- the reaction cyclo[C(C)CCHC(CC)CHCH]* → CCHC(CC)CHCHCC* on Ru(0001) precovered with 9.8 O per nm², 1.02 nm² cell: harmonic transition-state theory on RPBE//rev-vdW-DF2 (remark: the layer rearranges into a higher form than its reference, and a lower one may exist) log10 of the forward rate constant in s⁻¹ (200 °C) 1.0, log10 of the forward rate constant in s⁻¹ (300 °C) 3.3, log10 of the forward rate constant in s⁻¹ (400 °C) 4.9
- dissociation of adsorbed cyclo[C(CH2CH3)CH2CH2CH2CH2CH2] into cyclo[C(CH2CH3)CH2CH2CH2CH2CH]* and H* on Mo(321): harmonic transition-state theory on optB88-vdW//rev-vdW-DF2 (remark: the same calculation in rev-vdW-DF2 missed its lab check on barriers) log10 of the forward rate constant in s⁻¹ (200 °C) 12.0, log10 of the forward rate constant in s⁻¹ (300 °C) 12.2, log10 of the forward rate constant in s⁻¹ (400 °C) 12.4, log10 of the backward rate constant in s⁻¹ (300 °C, per site at unit coverages) 5.0